{"compound": "tetragonal Pt2ThGe2", "space_group": "P4/nmm", "system": "+2% biaxial strain parallel to (001)", "method": "r2SCAN", "atomic volume [A^3/atom]": 19}